Calculated properties

A Ga atom (bonded to 4 O; 3.05 Å from the defect) at an O vacancy (charge +2; the missing O was bonded to 2 In and 2 Zn; nearest metals Zn at 1.6 Å, Zn at 1.9 Å, In at 2.5 Å, In at 2.6 Å and Ga at 3.0 Å) in melt-quenched amorphous InGaZnO4 (quench rate 270 K/ps) was studied in HSE06 on r2SCAN geometries (remark: such values missed their lab check; a learned potential made the glass; includes a lasting rearrangement of the glass), where its ⁷¹Ga QCC (C_Q) equals 13.2 MHz.